Calculated properties

Task: estimate the r2SCAN result for CaY2Ru (110) [P4/mmm] (film 12.0 angstroms in thickness) (remark: doubtful).
Answer: density of states within about 0.2 eV of the Fermi level 0.885 states/eV per atom